Calculated properties

Si on Hf's site next to W on Hf's site in HfZrO4 (Pc) (polar orthorhombic phase, Hf and Zr in alternate (001) planes, charge 0, spin 1, about C1 symmetry, nucleus: O with 1 W at 2.06 Å, 1 Hf at 2.10 Å and 1 Zr at 2.14 Å, 2.06 Å from the atom with the most spin) was studied in r2SCAN on HSE06 geometries, where its C_Q(¹⁷O) equals 2.21 MHz and its net spin within the atom's Voronoi cell equals 0.079 electrons. Within r2SCAN+rVV10 on rev-vdW-DF2 geometries, an ordered monolayer of the alcohol C10H5F17O (R-OH → RO* + ½ H2, R = 1H,1H,2H,2H-perfluorodecyl) on bare Ir(111) (3.14 molecules per nm², 2 per cell) (remark: this kind of calculation missed its lab check; such changes were mostly too negative) is found to have a work function shift relative to the uncoated surface of 0.06 eV.